Bi4As4Se8Te3S [No. 6] by r2SCAN+D3(BJ) (remark: doubtful: it includes the strain energy of another functional's geometry) → BiAsSe2Te–BiAsSe2S mixing energy (R-3m endmembers as reference) 4.252 meV atom⁻¹